## Mo(CH2CHCH2)* + O* → Mo(CH2CCH2)* + OH* step on the (321) surface of Mo
harmonic transition-state theory on r²SCAN+rVV10//rev-vdW-DF2 results
remark: the same calculation in rev-vdW-DF2 missed its lab check on barriers
log10 of the forward rate constant in s⁻¹ (200 °C, per site at unit coverages): -3.7
log10 of the forward rate constant in s⁻¹ (300 °C, per site at unit coverages): -0.8
log10 of the forward rate constant in s⁻¹ (400 °C, per site at unit coverages): 1.3
log10 of the backward rate constant in s⁻¹ (300 °C, per site at unit coverages): 4.2

## the reaction cyclo[C(C(C)(CH2))CCHC(CH2)CHCH]* + O* → cyclo[C(C(C)(CH2))CCC(CH2)CHCH]* + OH* on Ru(10-15)
harmonic transition-state theory on RPBE//rev-vdW-DF2 results
remark: a lower minimum lies just before the saddle
log10 of the forward rate constant in s⁻¹ (200 °C, per site at unit coverages): -2.6
log10 of the forward rate constant in s⁻¹ (300 °C, per site at unit coverages): 0.2
log10 of the forward rate constant in s⁻¹ (400 °C, per site at unit coverages): 2.2